Computed values

LAK ΔSCF on r2SCAN geometries run on amorphous oxide of In and Ga in the atomic ratio 1:2, In atom (neighbours O at 2.02, 2.07, 2.17, 2.18 and 2.24 Å; nearest metal Ga at 3.08 Å; 3.07 Å from the defect) at an O vacancy (charge +2; the missing O was bonded to 1 In and 2 Ga; nearest metals Ga at 2.4 Å, In at 2.5 Å, Ga at 2.5 Å, In at 3.1 Å and Ga at 3.6 Å) (remark: not checked against measurements; a learned potential made the glass; includes a lasting rearrangement of the glass; without the cell's charged background, about 0.2 eV higher per unit of positive charge) finished: XPS chemical shift ΔEb of the In 3d level relative to its mean in the defect-free film = 0.03 eV